crystal, symmetry, case, functional, calculated bandgap [eV], experiment
TiCu₄Te₄, I4̄2m, +0.75% uniaxial strain along [110], HISS+SOC, 1.57, -
Pb₂Cd₂SeS₃, C2, -, r2SCAN, 0.70, -
HgLi₄N₂, R3̄m, -, PBEsol, 0.37, -
kesterite-type copper zinc tin selenide, -, +0.5% biaxial strain in the (100) plane, HSE06, 0.90, "unstrained Cu2ZnSnSe4 (tetragonal, I-4): band gap 1.0 eV"
wurtzite beryllium monoxide, -, -0.75% uniaxial strain along [0001], PBEsol, 7.49, unstrained BeO (P63mc): band gap 10.6 eV
In₃Sc₂N₅, Imm2, -, PBEsol, 0.98, -
Al₃In₂As₂Sb₃, R3m, "-4.5% biaxial strain in the (0001) plane, other dimensions held", PBEsol, 0.49, -
AlGa₂PAs₂, P3m1, at 4 GPa, WC, 1.06, -
GaBNSb, Pmc2₁, -, r2SCAN, 0.00, -
lithium azide (LiN₃), I4/mcm, -, DD-RSH-CAM, 6.41, -
fluorite-type strontium dichloride, Fm3̄m, "+2.4% biaxial strain in the (111) plane, other dimensions held", GW (G0W0 from LDA), 7.44, unstrained SrCl2 (Fm-3m): band gap 7.5 eV
Hf3ZrSe5Te3, P3m1, on the lattice of Hf3TiSe5Te3, HISS+SOC, 0.00, -
Sn4S2SeTe, I-4m2, at 1.5 GPa, HSE06, 0.00, -
GaB2NSb2, P3m1, -, r2SCAN, 0.00, -
Mg2ZrN2, P-3m1, -1% uniaxial strain along [0001], MN15-L, 0.00, -
ZnNa₂KH₅, Immm, -1% biaxial strain in the (001) plane, B3PW91, 2.32, -
In₂Te, P3̄m1, -, HSE06, 0.00, -
AlAuLa, Imm2, -, HSE06, 0.00, -
NbTaMo4, P3m1, -, HSE06, 0.00, -
Si₃C, R3m, at 2.5 GPa, r2SCAN+rVV10, 0.00, -
ZnCdMg₂Se₃S, Cm, -, r2SCAN, 2.36, -
zinc tin nitride (ZnSnN₂), I4̄2d, on the lattice of ZnTiN2, PBE0, 2.20, -
ScInAu2O6, P2/m, -, vdW-DF-C09, 0.58, -
InHgCuTe₃, Cm, -, TPSS, 0.00, -